We ran HISS on the (11-20) surface of Cr2TaNbC4 (R-3m) (6.1 Å film) and found that its density of states within about 0.2 eV of the Fermi level is 0.196 states/eV per atom, its spin polarisation near the Fermi level is 73.23 % and its largest spin moment on one atom is 2.920 μB. We ran TASK on the (001) surface of Ta3Mo4 (I4/mmm) (11.2 Å film) and found that its density of states within about 0.2 eV of the Fermi level is 1.469 states/eV per atom. We ran HISS on the (010) surface of HfAu5 (Cmmm) (18.1 Å film) and found that its density of states within about 0.2 eV of the Fermi level is 0.344 states/eV per atom. When N₄Sc₄Zr (I4/m) is calculated with BEEF-vdW, the density of states within about 0.2 eV of the Fermi level is 0.326 states/eV per atom. We ran WC on a (110)-oriented surface of FeHfMgSc (P4mm) (thickness t = 4.3 Å) and found that its density of states within about 0.2 eV of the Fermi level is 0.918 states/eV per atom. We ran optB88-vdW on a (110)-oriented surface of Ir₃Rh₅ (P4/mmm) (thickness t = 5.7 Å) and found that its density of states within about 0.2 eV of the Fermi level is 1.420 states/eV per atom. When a (001)-oriented surface of AlBiS₂ (P2/c) (thickness t = 11.8 Å) is calculated with rev-vdW-DF2, the density of states within about 0.2 eV of the Fermi level is 0.159 states/eV per atom. We ran HSE06 hybrid DFT on the (100) surface of LaRhSn2 (Cmcm) (11.3 Å film) and found that its density of states within about 0.2 eV of the Fermi level is 0.516 states/eV per atom. We ran DFT-LDA on a (010)-oriented surface of PSc₃Te (P2₁/m) (thickness t = 7.8 Å) and found that its density of states within about 0.2 eV of the Fermi level is 1.113 states/eV per atom. We ran HSE06 hybrid DFT on a (110)-oriented surface of CuMg₂Ni (Fm3̄m) (thickness t = 8.7 Å) and found that its density of states within about 0.2 eV of the Fermi level is 0.349 states/eV per atom. When a (0001)-oriented surface of CaCu₃Mg₃ (P6₃/m) (thickness t = 10.6 Å) is calculated with DFT (PBEsol), the density of states within about 0.2 eV of the Fermi level is 0.419 states/eV per atom. When CoCuPt₂ (P4/mmm) is calculated with DFT-LDA, the density of states within about 0.2 eV of the Fermi level is 0.799 states/eV per atom, the mean Fermi velocity is 4.028 10⁵ m/s, the spin polarisation near the Fermi level is -40.45 % and the largest spin moment on one atom is 1.880 μB. We ran BEEF-vdW on the (110) surface of LaCu2SnSb (P4/nmm) (4.4 Å film) (remark: doubtful) and found that its density of states within about 0.2 eV of the Fermi level is 0.534 states/eV per atom. When the (100) surface of CaLa5Au6 (Immm) (7.9 Å film) is calculated with optB88-vdW, the density of states within about 0.2 eV of the Fermi level is 0.850 states/eV per atom. When the (110) surface of CrPd4 (I4/m) (8.6 Å film) is calculated with HISS (remark: not the ground state), the density of states within about 0.2 eV of the Fermi level is 0.382 states/eV per atom, the spin polarisation near the Fermi level is 40.46 % and the largest spin moment on one atom is 3.652 μB. When the (0001) surface of RhPt2Al4 (R-3m) (13.7 Å film) is calculated with r2SCAN+SOC, the density of states within about 0.2 eV of the Fermi level is 0.129 states/eV per atom. When As₂BIn₂P (Imm2) is calculated with v2-sregTM, the density of states within about 0.2 eV of the Fermi level is 0.044 states/eV per atom. When the (10-10) surface of TiTaAl (P63/mmc) (3.9 Å film) is calculated with SCAN+rVV10, the density of states within about 0.2 eV of the Fermi level is 1.093 states/eV per atom. We ran r2SCAN meta-GGA on a (110)-oriented surface of FeHf₅Mn₄ (P4/mmm) (thickness t = 8.8 Å) and found that its density of states within about 0.2 eV of the Fermi level is 0.897 states/eV per atom, its spin polarisation near the Fermi level is -34.93 % and its largest spin moment on one atom is 3.644 μB. We ran HSE06 hybrid DFT on a (101̄0)-oriented surface of In₃Pd₂PtY₃ (P6̄2m) (thickness t = 6.6 Å) (remark: doubtful) and found that its density of states within about 0.2 eV of the Fermi level is 0.477 states/eV per atom. When the (101) surface of Ba2Ag6As5 (I4/mmm) (8.9 Å film) is calculated with r2SCAN meta-GGA, the density of states within about 0.2 eV of the Fermi level is 0.362 states/eV per atom. We ran rVV10 on a nanosheet of MoNbS₂Se₂ (C2/m) (1 layer thick) and found that its density of states within about 0.2 eV of the Fermi level is 0.616 states/eV per atom. We ran DFT (PBEsol) on a (110)-oriented surface of Br₆Fr₂Nb (Fm3̄m) (thickness t = 15.2 Å) and found that its density of states within about 0.2 eV of the Fermi level is 1.240 states/eV per atom. When a nanosheet of PdPtSTe₃ (P3m1) (2-layer stack) is calculated with HISS+SOC (remark: doubtful: the average over energy may be far from the value at the Fermi level itself, and can even change the other way), the density of states within about 0.2 eV of the Fermi level is 0.327 states/eV per atom. We ran DFT (PBEsol) on a (110)-oriented surface of Au₅Ta (C2/m) (thickness t = 8.3 Å) and found that its density of states within about 0.2 eV of the Fermi level is 0.539 states/eV per atom. We ran DFT (PBEsol) on a (101̄0)-oriented surface of Au₂Zn₃ (P3̄m1) (thickness t = 11.1 Å) and found that its density of states within about 0.2 eV of the Fermi level is 0.302 states/eV per atom. We ran r2SCAN meta-GGA on a (110)-oriented surface of CoMoTiV (P4mm) (thickness t = 4.3 Å) and found that its density of states within about 0.2 eV of the Fermi level is 1.085 states/eV per atom. We ran r2SCAN meta-GGA on a (112̄0)-oriented surface of Au₂Sb (P6₃/mmc) (thickness t = 6.2 Å) and found that its density of states within about 0.2 eV of the Fermi level is 0.557 states/eV per atom. When a (110)-oriented surface of AlCoIrTi (P4mm) (thickness t = 10.6 Å) is calculated with HSE06 hybrid DFT, the density of states within about 0.2 eV of the Fermi level is 0.285 states/eV per atom. When the (100) surface of Nb6MoCr (I4/mmm) (4.5 Å film) is calculated with r2SCAN meta-GGA (remark: doubtful: the cells may be in different spin or electronic states, so their differences needn't come from the stated change), the density of states within about 0.2 eV of the Fermi level is 1.366 states/eV per atom. When a sheet of MoReS4 (C2/m) (1 layer) is calculated with GAM, the density of states within about 0.2 eV of the Fermi level is 0.400 states/eV per atom. We ran r2SCAN meta-GGA on a (110)-oriented surface of Pd₃Ti₅ (P4/mmm) (thickness t = 10.2 Å) and found that its density of states within about 0.2 eV of the Fermi level is 0.923 states/eV per atom.